Simulation summary

| Formula | Space group | System | Method | Result |
|---|---|---|---|---|
| tetragonal HfFeNiSi2 | I-4m2, no. 119 | Sb_Si, sublattice concentration 1/10 | DFT (LDA) | near-Fermi-level density of states (DOS, window half-width ≈ 0.4 eV) 0.674 states/eV per atom |
| orthorhombic Ba2AgAu4Sb3 | C222, no. 21 | Pt_Au (site 3 of 3), sublattice concentration 1/12 | DFT-HSE06 | near-Fermi-level density of states (DOS, window half-width ≈ 0.4 eV) 0.245 states/eV per atom |
| tetragonal RuRh2Al3 | P4/mmm, no. 123 | H_i^×, 24-atom simulation cell | DFT-HSE06 | near-Fermi-level density of states (DOS, window half-width ≈ 0.4 eV) 0.145 states/eV per atom |
| Au3Cu | Pm-3m | Hf substituting for Au, 16.7% Hf | r2SCAN+D3(BJ)-ATM | near-Fermi-level density of states (DOS, window half-width ≈ 0.4 eV) 0.517 states/eV per atom |
| tetragonal MgCrPd6 | P4/mmm, no. 123 | - | DFT-PBEsol | near-Fermi-level density of states (DOS, window half-width ≈ 0.4 eV) 0.984 states/eV per atom; largest local magnetic moment (spin contribution) 2.804 Bohr magnetons |
| triclinic Ca3Au8Sn3 | P-1, no. 2 | V_Au^× (10-fold site), 28-atom simulation cell | vdW-DF2 | near-Fermi-level density of states (DOS, window half-width ≈ 0.4 eV) 0.397 states/eV per atom |
| tetragonal CoSn2 | I4/mcm, no. 140 | Nb_Sn, 25% Nb doping | HSEsol | near-Fermi-level density of states (DOS, window half-width ≈ 0.4 eV) 0.417 states/eV per atom |
| full-Heusler MnCo2Al | - | Pb_Mn, 12.5% Pb doping | DFT-r2SCAN | near-Fermi-level density of states (DOS, window half-width ≈ 0.4 eV) 0.673 states/eV per atom; spin polarisation of the electronic states near the Fermi level 8.29 %; net spin magnetization integrated over the cell 33.25 Bohr magnetons; largest local magnetic moment (spin contribution) 3.117 Bohr magnetons |
| IrRhIn2 | P4/mmm | Ag substituting for Rh, 1 in 8 | r2SCAN+SOC | near-Fermi-level density of states (DOS, window half-width ≈ 0.4 eV) 0.422 states/eV per atom |
| Ag4Cu4PO5 | C2 | far pair | DFT (LDA) | near-Fermi-level density of states (DOS, window half-width ≈ 0.4 eV) 0.293 states/eV per atom |
| cubic Po4S5O3 | P-43m, no. 215 | - | DFT-PBEsol | near-Fermi-level density of states (DOS, window half-width ≈ 0.4 eV) 0.191 states/eV per atom; maximum zone-centre phonon frequency ω_max of the modelled cell 316.1 1/cm |
| rhombohedral Ca4AuAg2 | R-3m, no. 166 | V_Ca^× (5-fold site), 28-atom simulation cell | DFT-HSE06 | near-Fermi-level density of states (DOS, window half-width ≈ 0.4 eV) 0.550 states/eV per atom |
| monoclinic CuAgHfP2 | Cm, no. 8 | - | DFT-HSE06 | near-Fermi-level density of states (DOS, window half-width ≈ 0.4 eV) 0.071 states/eV per atom |
| tetragonal CaRuPtSi2 | I-4m2, no. 119 | Al_Si, sublattice concentration 1/10 | rMS-RPBEl | near-Fermi-level density of states (DOS, window half-width ≈ 0.4 eV) 0.353 states/eV per atom |
| CaLaCo4 | F-43m | Ta substituting for Ca, 1 in 4 | DFT-PBEsol | near-Fermi-level density of states (DOS, window half-width ≈ 0.4 eV) 1.354 states/eV per atom; spin polarisation of the electronic states near the Fermi level -37.65 %; net spin magnetization integrated over the cell 8.059 Bohr magnetons; largest local magnetic moment (spin contribution) 0.756 Bohr magnetons |
| Mg3HfNi8 | Cm | - | DFT-r2SCAN | near-Fermi-level density of states (DOS, window half-width ≈ 0.4 eV) 0.841 states/eV per atom |